1. (001) tetragonal GdB2C2 surface (P4/mbm, #127): r2SCAN meta-GGA Ea(H2(g) dissociative adsorption, r2SCAN) 0.18 eV, dissociation barrier of adsorbed H2 (r2SCAN) 0.33 eV, energy of the H2 dissociation transition state with the r2SCAN functional 0.18 eV, Ead (intact H2, r2SCAN) -0.15 eV, adsorption energy ΔE_ads of H2 dissociated into neighboring fragments, calculated with r2SCAN -0.35 eV
2. ZrTiN2 (R-3m), (10-14) surface: r2SCAN meta-GGA Ea(H2(g) dissociative adsorption, r2SCAN) 0.40 eV, dissociation barrier of adsorbed H2 (r2SCAN) 0.54 eV, energy of the H2 dissociation transition state with the r2SCAN functional 0.40 eV, Ead (intact H2, r2SCAN) -0.14 eV, adsorption energy ΔE_ads of H2 dissociated into neighboring fragments, calculated with r2SCAN -0.46 eV